Simulation summary

SnZrYC in P6$_{3}$mc, hexagonal was studied in PBEsol, where its softest optical mode frequency at q = 0 (negative if unstable) equals 57.16 cm-1, its phonon contribution to the basal-plane electrical resistivity at 300 K equals 12.21 μΩ·cm, its c-axis ρ$_{e}$-ph at 300 K equals 186.7 μΩ·cm, its dimensionless electron–phonon coupling λ$_{el}$-ph equals 0.203 and its electron mean free path (EMFP) at 300 K equals 13.52 nm. Within r²SCAN, Zr$_{2}$CaSrN$_{4}$ in P4mm, tetragonal is found to have an E$_{form}$ of -1.56 eV atom⁻¹. CuSn in P21/m was studied in SevenNet-l3i5 (machine-learned potential) (remark: without LO-TO splitting), where its top zone-centre optical mode equals 175 cm-1. Al$_{7}$P$_{4}$Sb$_{2}$As in P1, triclinic was studied in r²SCAN, where its theoretical density equals 3.240 g/cm^3, its average distance from each atom to its closest neighbor equals 2.422 Å, its a-axis lattice constant equals 6.968 Å, its cell length b equals 6.979 Å, its cell length c equals 6.981 Å and its average distance from Sb to its 4 nearest neighbors equals 2.627 Å. Ag$_{2}$Pt$_{3}$Ba in P6/mmm, hexagonal was studied in MACE-MPA-0 (machine-learned potential), where its E$_{form}$ equals -0.38 eV atom⁻¹. Within PBEsol, GaHf$_{2}$N in P6$_{3}$/mmc, hexagonal is found to have a softest optical mode frequency at q = 0 (negative if unstable) of 57.68 cm-1. Within rSCAN, AgAuScY in F-43m, cubic is found to have a density of electronic states g(E) within roughly 0.2 eV on either side of the Fermi level of 0.639 states/eV per atom and a mean Fermi speed of 4.631 10⁵ m/s. Within PBEsol, AgCs$_{2}$Sb in Cmcm, orthorhombic (remark: doubtful) is found to have an average high-frequency dielectric constant of 7.187 and an orientationally averaged refractive index in the long-wavelength limit of 2.681. Within vdW-DF, AgO in P42/mmc is found to have a softest optical mode frequency at q = 0 (negative if unstable) of 108.0 cm-1. Within PBEsol, VGe2 in I4/mmm is found to have a bulk modulus B of 147 GPa. Within r2SCAN+rVV10, Cd$_{2}$ICl$_{3}$ in Cm, monoclinic is found to have a hole eff. mass (directional harmonic avg.) of 0.700 m_0. Within r2SCAN+D3(BJ), TaSnS3Te in P3m1 is found to have an E$_{form}$ of -0.63 eV atom⁻¹.